{"compound": "TiCr2Mn", "space_group": "F-43m", "method": "r2SCAN", "interband ε2 (3 eV)": 19, "interband ε2 (5 eV)": 13}
{"compound": "Ba2Pt6SnSi", "space_group": "C2/m, No. 12", "method": "r2SCAN", "interband ε2 (3 eV)": 12, "interband ε2 (5 eV)": 5.1}
{"compound": "LaPt3Al2", "space_group": "Cmcm, No. 63", "method": "r2SCAN", "interband ε2 (0.5 eV)": 75, "interband ε2 (0.75 eV)": 51, "interband ε2 (1 eV)": 41, "interband ε2 (1.25 eV)": 38, "interband ε2 (1.5 eV)": 24, "interband ε2 (2 eV)": 16}
{"compound": "TiNbMoGa", "space_group": "P4mm, No. 99", "method": "r2SCAN", "interband ε2 (0.5 eV)": 43, "interband ε2 (0.75 eV)": 46, "interband ε2 (1 eV)": 45, "interband ε2 (1.25 eV)": 40, "interband ε2 (1.5 eV)": 34, "interband ε2 (2 eV)": 32}
{"compound": "TaFeRhPt", "space_group": "Pmmm, No. 47", "method": "r2SCAN", "interband ε2 (0.5 eV)": 16, "interband ε2 (0.75 eV)": 20, "interband ε2 (1 eV)": 17, "interband ε2 (1.25 eV)": 22, "interband ε2 (1.5 eV)": 27, "interband ε2 (2 eV)": 41}
{"compound": "Y2PtAu3Ga4", "space_group": "P-4m2, No. 115", "method": "r2SCAN", "interband ε2 (0.5 eV)": 67, "interband ε2 (0.75 eV)": 42, "interband ε2 (1 eV)": 27, "interband ε2 (1.25 eV)": 20, "interband ε2 (1.5 eV)": 17, "interband ε2 (2 eV)": 15}
{"compound": "CaLa2N", "space_group": "R3m, No. 160", "method": "r²SCAN+rVV10", "interband ε2 (3 eV)": 3.4, "interband ε2 (5 eV)": 4.9}
{"compound": "CaNi2B2", "space_group": "C2/c, No. 15", "method": "r2SCAN", "interband ε2 (0.5 eV)": 52, "interband ε2 (0.75 eV)": 46, "interband ε2 (1 eV)": 38, "interband ε2 (1.25 eV)": 24, "interband ε2 (1.5 eV)": 19, "interband ε2 (2 eV)": 15}
{"compound": "Hf3Au4", "space_group": "I4/mmm", "method": "r2SCAN", "interband ε2 (0.5 eV)": 19, "interband ε2 (0.75 eV)": 19, "interband ε2 (1 eV)": 14, "interband ε2 (1.25 eV)": 14, "interband ε2 (1.5 eV)": 20, "interband ε2 (2 eV)": 19}
{"compound": "Zr4VFe5", "space_group": "P4/mmm, No. 123", "method": "r2SCAN", "interband ε2 (3 eV)": 18, "interband ε2 (5 eV)": 12}
{"compound": "TaNi2Sb2", "space_group": "Pnma", "method": "r²SCAN+rVV10", "interband ε2 (3 eV)": 22, "interband ε2 (5 eV)": 9.7}
{"compound": "La3Pd", "space_group": "Pnma, No. 62", "method": "r2SCAN", "interband ε2 (0.5 eV)": 104, "interband ε2 (0.75 eV)": 70, "interband ε2 (1 eV)": 50, "interband ε2 (1.25 eV)": 40, "interband ε2 (1.5 eV)": 31, "interband ε2 (2 eV)": 17}
{"compound": "Sr2Pt3AgSi4", "space_group": "P-4m2, No. 115", "method": "r2SCAN", "interband ε2 (0.5 eV)": 78, "interband ε2 (0.75 eV)": 54, "interband ε2 (1 eV)": 35, "interband ε2 (1.25 eV)": 25, "interband ε2 (1.5 eV)": 20, "interband ε2 (2 eV)": 12}
{"compound": "HfNiAl2", "space_group": "P4/mmm, No. 123", "method": "r2SCAN", "interband ε2 (3 eV)": 15, "interband ε2 (5 eV)": 11}
{"compound": "Zr3Se2", "space_group": "I4/mmm, No. 139", "method": "r²SCAN+rVV10", "interband ε2 (3 eV)": 9.1, "interband ε2 (5 eV)": 12}
{"compound": "LaZn3", "space_group": "Cmcm, No. 63", "method": "r2SCAN", "interband ε2 (0.5 eV)": 59, "interband ε2 (0.75 eV)": 45, "interband ε2 (1 eV)": 42, "interband ε2 (1.25 eV)": 31, "interband ε2 (1.5 eV)": 28, "interband ε2 (2 eV)": 28}
{"compound": "Ca3Ga2Al3", "space_group": "P63/mmc", "method": "r2SCAN", "interband ε2 (0.5 eV)": 44, "interband ε2 (0.75 eV)": 29, "interband ε2 (1 eV)": 35, "interband ε2 (1.25 eV)": 32, "interband ε2 (1.5 eV)": 27, "interband ε2 (2 eV)": 21}
{"compound": "CsRbTlBi", "space_group": "Imm2, No. 44", "method": "r²SCAN+rVV10", "interband ε2 (0.5 eV)": 0.02, "interband ε2 (0.75 eV)": 5.8, "interband ε2 (1 eV)": 10, "interband ε2 (1.25 eV)": 15, "interband ε2 (1.5 eV)": 11, "interband ε2 (2 eV)": 6.3}
{"compound": "Pt8ZnAl2", "space_group": "C2/m, No. 12", "method": "r2SCAN", "interband ε2 (3 eV)": 13, "interband ε2 (5 eV)": 6.0}
{"compound": "Sr2CaAuN", "space_group": "P4/mmm, No. 123", "method": "r²SCAN+rVV10", "interband ε2 (0.5 eV)": 69, "interband ε2 (0.75 eV)": 18, "interband ε2 (1 eV)": 8.2, "interband ε2 (1.25 eV)": 4.6, "interband ε2 (1.5 eV)": 3.3, "interband ε2 (2 eV)": 3.1}
{"compound": "PrPd2Si2", "space_group": "I4/mmm, No. 139", "method": "r2SCAN", "interband ε2 (0.5 eV)": 38, "interband ε2 (0.75 eV)": 39, "interband ε2 (1 eV)": 26, "interband ε2 (1.25 eV)": 18, "interband ε2 (1.5 eV)": 13, "interband ε2 (2 eV)": 8.5}
{"compound": "Ba3Ag3Zn8", "space_group": "Immm, No. 71", "method": "r2SCAN", "interband ε2 (3 eV)": 9.0, "interband ε2 (5 eV)": 4.0}
{"compound": "La2RhIrGe2", "space_group": "Pmc21, No. 26", "method": "r2SCAN", "interband ε2 (0.5 eV)": 59, "interband ε2 (0.75 eV)": 59, "interband ε2 (1 eV)": 48, "interband ε2 (1.25 eV)": 26, "interband ε2 (1.5 eV)": 15, "interband ε2 (2 eV)": 14}
{"compound": "VCrPd", "space_group": "P4/nmm, No. 129", "method": "r2SCAN", "interband ε2 (3 eV)": 23, "interband ε2 (5 eV)": 9.5}
{"compound": "Au2GaAl6", "space_group": "Immm", "method": "r2SCAN", "interband ε2 (3 eV)": 37, "interband ε2 (5 eV)": 5.9}
{"compound": "ScMg5Cu6", "space_group": "Cmmm, No. 65", "method": "r2SCAN", "interband ε2 (3 eV)": 7.3, "interband ε2 (5 eV)": 4.6}
{"compound": "ZrTa4Nb5", "space_group": "P4/mmm, No. 123", "method": "r2SCAN", "interband ε2 (0.5 eV)": 99, "interband ε2 (0.75 eV)": 35, "interband ε2 (1 eV)": 19, "interband ε2 (1.25 eV)": 15, "interband ε2 (1.5 eV)": 12, "interband ε2 (2 eV)": 11}
{"compound": "TiNi9Zn2", "space_group": "P4/mmm", "method": "r2SCAN", "interband ε2 (3 eV)": 15, "interband ε2 (5 eV)": 6.7}
{"compound": "Ni5Si2P3", "space_group": "Pbca", "method": "r2SCAN", "interband ε2 (0.5 eV)": 63, "interband ε2 (0.75 eV)": 46, "interband ε2 (1 eV)": 40, "interband ε2 (1.25 eV)": 31, "interband ε2 (1.5 eV)": 28, "interband ε2 (2 eV)": 21}
{"compound": "Sr2Pd3P3", "space_group": "Immm, No. 71", "method": "r2SCAN", "interband ε2 (0.5 eV)": 32, "interband ε2 (0.75 eV)": 28, "interband ε2 (1 eV)": 19, "interband ε2 (1.25 eV)": 13, "interband ε2 (1.5 eV)": 13, "interband ε2 (2 eV)": 9.6}
{"compound": "La12Ni6Ge", "space_group": "Im-3, No. 204", "method": "r2SCAN", "interband ε2 (3 eV)": 13, "interband ε2 (5 eV)": 5.6}
{"compound": "Sc5Au2Ga2", "space_group": "Cmce, No. 64", "method": "r2SCAN", "interband ε2 (3 eV)": 9.3, "interband ε2 (5 eV)": 7.5}